tetragonal LiLa2CuO2S2 (P-4m2, #115), +1.6% biaxial strain in the (100) plane by r2SCAN -> static dielectric constant 21
tetragonal ordered TiSi0.5Ge0.5O4 (I-4m2, #119), on the lattice of Hf2SiGeO8 by r²SCAN+D3(BJ)-ATM -> calculated band gap 2.6 eV
rhombohedral Na2HfTeO6 (R-3, #148) by PBEsol (remark: without LO-TO splitting) -> highest zone-center phonon frequency 838 cm-1
hexagonal BaMgBO3F (P-6, #174) by MS1 -> volume 14 Å³/atom